Formula & Space group & Method & Imaginary part of the interband dielectric function at 0.5 eV & Imaginary part of the interband dielectric function at 0.75 eV & Imaginary part of the interband dielectric function at 1 eV & Imaginary part of the interband dielectric function at 1.25 eV & Imaginary part of the interband dielectric function at 1.5 eV & Imaginary part of the interband dielectric function at 2 eV \\
\hline
HfPdAu2 & No. 59 & DFT-r2SCAN & 59 & 23 & 21 & 21 & 16 & 12 \\
SrPtZn2 & No. 160 & DFT-r2SCAN & 63 & 37 & 33 & 19 & 14 & 7.8 \\